At the PBEsol on r²SCAN geometries level, a cobalt substitutional on silicon (CoSi) in NiSi [Pnma, no. 62] (remark: not checked against measurements) shows a defect formation energy of dissolved Co, chemical potentials fixed by bulk Co and bulk Si of 2.10 eV. According to DFT (r2SCAN), the bound Br–vacancy pair, with the vacancy on the Ti site, in TiSi2 [Fddd, no. 70] (Br next to 4 Ti and 10 Si, one Si atom moved from its own site to a site of Ti, including the vacancy's formation, Br taken from Br2 gas, removed Ti referred to the pure element) (remark: not checked against measurements) has a solution energy E_sol excluding zero-point energy of 5.60 eV and a heat of solution with zero-point correction of 5.62 eV. According to r²SCAN+rVV10 on rescaled r²SCAN geometries, the bound Cl–vacancy pair, with the vacancy on the Al site, in Al2Pt [Fm-3m, no. 225] (Cl next to 4 Pt and 6 Al, including the vacancy's formation, Cl taken from Cl2 gas, removed Al referred to the pure element) (remark: not checked against measurements) has a solution energy E_sol excluding zero-point energy of 2.05 eV and a ΔE_sol (with r2SCAN ZPE correction) of 2.06 eV. At the RPBE on r²SCAN geometries level, the molybdenum interstitial (Mo_i) in TaTiN2 [I4_1/amd, no. 141] (an ordered alloy) (remark: not checked against measurements) shows a Mo defect formation energy (reference: elemental bulk Mo) of 8.14 eV. At the DD-PBE0 on r²SCAN geometries level, an extra Tl atom in amorphous SiO2 (charge +3, Fermi level at mid-gap, mean over cells' lowest sites) (remark: not checked against measurements; a learned potential made the glass) shows an E_sol (ref. free Tl atom) of 5.68 eV. At the RPBE on r²SCAN geometries level, a ruthenium substitutional on carbon (RuC) in MoC [P-6m2, no. 187] (remark: not checked against measurements; may not be converged with the cell's size) shows a defect formation energy of dissolved Ru, carbon chemical potential from diamond, Ru from its bulk of 6.67 eV. According to DFT (r2SCAN), an aluminum substitutional on cobalt (AlCo) in CoSi2 [Fm-3m, no. 225] (rich limits set by the pure elements or spontaneous vacancies, ignoring other compounds) (remark: not checked against measurements) has an E_sol(Al), Co-rich, μ_Al = E_bulk(Al) of 2.26 eV and an E_sol(Al), Si-rich, μ_Al = E_bulk(Al) of 1.03 eV. According to PBEsol on r²SCAN geometries, cobalt interstitial in amorphous SiOCN with 11% hydrogen (charge -1, Fermi level at mid-gap, mean over cells' lowest sites) (remark: not checked against measurements; the glass is a bond-switching model; this method may prefer other sites) has a solution energy with respect to elemental bulk Co of 3.23 eV and an E_sol (ref. free Co atom) of -2.59 eV. At the optB86b-vdW on r²SCAN geometries level, a silicon substitutional on nitrogen (SiN) in MoN [Pnma, no. 62] (rich limits set by the pure elements or spontaneous vacancies, ignoring other compounds) (remark: not checked against measurements; the perfect host can distort, which makes this less sure) shows an E_sol(Si), Mo-rich, μ_Si = E_bulk(Si) of 3.04 eV and an E_sol(Si), N-rich, μ_Si = E_bulk(Si) of 4.12 eV. At the r²SCAN on r²SCAN+rVV10 geometries level, one He atom in Al2SiO5 in the amorphous state (at one cell's lowest site, centred 2.63 Å from the nearest atom of the undisturbed glass, closest contact He to O 2.65 Å) (remark: not checked against measurements; a learned potential made the glass) shows a gas insertion energy E_ins (w.r.t. the free gas, negative for binding) of 0.04 eV. At the RPBE on r²SCAN geometries level, an iron substitutional on titanium (FeTi) in Al3Ti [I4/mmm, no. 139] (rich limits set by the pure elements or spontaneous vacancies, ignoring other compounds) (remark: not checked against measurements) shows an E_sol(Fe), Ti-rich, μ_Fe = E_bulk(Fe) of 1.18 eV and an E_sol(Fe), Al-rich, μ_Fe = E_bulk(Fe) of -0.37 eV. At the DD-PBE0 on r²SCAN geometries level, a single Zn impurity atom in a borosilicate glass of composition four B to 15 Si (charge +1, Fermi level at mid-gap, mean over cells' lowest sites) (remark: not checked against measurements; the glass is a bond-switching model) shows an E_sol (ref. free Zn atom) of 0.13 eV. According to optB86b-vdW on r²SCAN geometries, the nickel interstitial (Ni_i) in Mo2N [I4_1/amd, no. 141] (remark: not checked against measurements; the host's order may not be its lowest; the perfect host can distort, which makes this less sure; a lower, rearranged form of the interstitial may be missing) has a Ni defect formation energy (reference: elemental bulk Ni) of 2.12 eV. At the r²SCAN+rVV10 level, one HF molecule in organosilicate glass (SiCOH) with one methyl group to three Si (modelled as Si30C10O55H30) (at one cell's lowest site, centred 2.65 Å from the nearest atom of the undisturbed glass, closest contact H to O 1.70 Å) (remark: not checked against measurements; the glass is a bond-switching model) shows a gas insertion energy E_ins (w.r.t. the free gas, negative for binding) of -0.55 eV and a zero-point correction to the dissolution energy of 0.07 eV. At the DFT (r2SCAN) level, the bound H–vacancy pair, with the vacancy on the Ti site, in AlTi2N [P6_3/mmc, no. 194] (H next to 1 Al and 2 Ti, including the vacancy's formation, H taken from H2 gas, removed Ti referred to the pure element) (remark: not checked against measurements) shows a solution energy E_sol excluding zero-point energy of 3.29 eV and a heat of solution with zero-point correction of 3.38 eV. At the rev-vdW-DF2 on r²SCAN+rVV10 geometries level, one H2 molecule in hydrogenated amorphous silicon, with 10% H (modelled as H12Si108) (at one cell's lowest site, centred 2.89 Å from the nearest atom of the undisturbed glass, closest contact H to Si 2.66 Å) (remark: not checked against measurements; a learned potential made the glass) shows a gas insertion energy E_ins (w.r.t. the free gas, negative for binding) of -0.01 eV. At the PBEsol on r²SCAN geometries level, Ru on P's site in MoP [P-6m2] (rich limits set by the pure elements or spontaneous vacancies, ignoring other compounds) (remark: not checked against measurements) shows an E_sol(Ru), Mo-rich, μ_Ru = E_bulk(Ru) of 3.22 eV and an E_sol(Ru), P-rich, μ_Ru = E_bulk(Ru) of 4.74 eV. At the RPBE on r²SCAN geometries level, interstitial Ru in amorphous W64B20N16 (relaxed from the largest voids, mean over sites) (remark: not checked against measurements; a learned potential made the glass) shows a solution energy with respect to elemental bulk Ru of 0.67 eV. At the DFT (r2SCAN) level, a tungsten substitutional on ruthenium (WRu) in AlRu [Pm-3m, no. 221] (remark: not checked against measurements) shows a defect formation energy of dissolved W, chemical potentials fixed by bulk W and bulk Ru of 1.41 eV. According to r²SCAN+rVV10, one Kr atom in SiO2 in the amorphous state (at one cell's lowest site, centred 3.26 Å from the nearest atom of the undisturbed glass, closest contact Kr to O 3.30 Å) (remark: not checked against measurements; a learned potential made the glass) has a gas insertion energy E_ins (w.r.t. the free gas, negative for binding) of -0.33 eV and a zero-point correction to the dissolution energy of 0.01 eV. At the RPBE on r²SCAN geometries level, an iron substitutional on aluminum (FeAl) in Al2Cu [I4/mcm, no. 140] (rich limits set by the pure elements or spontaneous vacancies, ignoring other compounds) (remark: not checked against measurements) shows an E_sol(Fe), Cu-rich, μ_Fe = E_bulk(Fe) of 0.59 eV and an E_sol(Fe), Al-rich, μ_Fe = E_bulk(Fe) of 0.82 eV. According to r²SCAN+rVV10, one CO2 molecule in Si4O5N2 in the amorphous state (at one cell's lowest site, centred 2.7 Å from the nearest atom of the undisturbed glass, closest contact C to O 2.74 Å) (remark: not checked against measurements; a learned potential made the glass; for the intact gas, which may also react with the glass) has a gas insertion energy E_ins (w.r.t. the free gas, negative for binding) of -0.46 eV and a zero-point correction to the dissolution energy of 0.04 eV. At the DD-PBE0 on r²SCAN geometries level, interstitial Cd in amorphous SiO2 (charge +1, Fermi level at mid-gap, mean over cells' lowest sites) (remark: not checked against measurements; a learned potential made the glass) shows an E_sol (ref. free Cd atom) of 0.19 eV. According to DFT (r2SCAN), Cl trapped at a vacancy of Mo in Mo3Al [Pm-3n] (Cl next to 3 Al and 6 Mo, including the vacancy's formation, Cl taken from HCl with release of H2, removed Mo referred to the pure element) (remark: not checked against measurements) has a solution energy E_sol excluding zero-point energy of 4.86 eV and a heat of solution with zero-point correction of 4.85 eV. At the RPBE on r²SCAN geometries level, a ruthenium substitutional on vanadium (Ru_V) in V2N [P-31m, no. 162] (rich limits set by the pure elements or spontaneous vacancies, ignoring other compounds) (remark: not checked against measurements) shows an E_sol(Ru), V-rich, μ_Ru = E_bulk(Ru) of 1.95 eV and an E_sol(Ru), N-rich, μ_Ru = E_bulk(Ru) of 0.68 eV. At the PBE0-D3(BJ) on r²SCAN+rVV10 geometries level, one Xe atom in P-doped amorphous SiO2 (PSG) with eight Si atoms for every P atom (simulation cell Si32P4O74) (at one cell's lowest site, centred 2.72 Å from the nearest atom of the undisturbed glass, closest contact Xe to O 2.98 Å) (remark: not checked against measurements; the glass is a bond-switching model) shows a gas insertion energy E_ins (w.r.t. the free gas, negative for binding) of 0.26 eV. At the HSE06 on r²SCAN geometries level, interstitial Ru in amorphous Zr2Al2O7 (charge -1, Fermi level at mid-gap, mean over cells' lowest sites) (remark: not checked against measurements; a learned potential made the glass) shows an E_sol (ref. free Ru atom) of -0.48 eV. According to RPBE on rescaled r²SCAN geometries, the bound S–vacancy pair, with the vacancy on the Al site, in AlIr [Pm-3m, no. 221] (S next to 6 Ir and 2 Al, including the vacancy's formation, S taken from H2S with release of H2, removed Al referred to the pure element) (remark: not checked against measurements; the real crystal is probably full of vacancies, unlike this ideal one) has a solution energy E_sol excluding zero-point energy of 4.72 eV and a ΔE_sol (with r2SCAN ZPE correction) of 4.63 eV. At the DFT (r2SCAN) level, N trapped at a vacancy of Ti in TiSi [Pnma] (N next to 2 Si and 3 Ti, including the vacancy's formation, N taken from N2 gas, removed Ti referred to the pure element) (remark: not checked against measurements) shows a solution energy E_sol excluding zero-point energy of 3.29 eV and a heat of solution with zero-point correction of 3.29 eV. According to RPBE on r²SCAN geometries, a cobalt substitutional on carbon (CoC) in Ti3SiC2 [P6_3/mmc, no. 194] (remark: not checked against measurements) has a defect formation energy of dissolved Co, carbon chemical potential from diamond, Co from its bulk of 4.18 eV. According to r²SCAN+rVV10 on rescaled r²SCAN geometries, interstitial H in RuO2 [P42/mnm] (most stable site, H next to 1 O, H taken from H2 gas) (remark: not checked against measurements; run without spin, though r2SCAN would give the crystal moments) has a solution energy E_sol excluding zero-point energy of -0.27 eV and a ΔE_sol (with r2SCAN ZPE correction) of -0.08 eV. At the DFT (r2SCAN) level, a lithium substitutional on titanium (LiTi) in AlTiN2 [I4_1/amd, no. 141] (an ordered alloy) (remark: not checked against measurements) shows a defect formation energy of dissolved Li, chemical potentials fixed by bulk Li and bulk Ti of 0.77 eV.